compound  space group  system  theory  remark  Bader charge of the Bi atom in charge state +1 [e]
MgZnSe2  P-4m2  Bi on Se's site, an ordered alloy  r2SCAN+rVV10  this charge state isn't settled  -0.43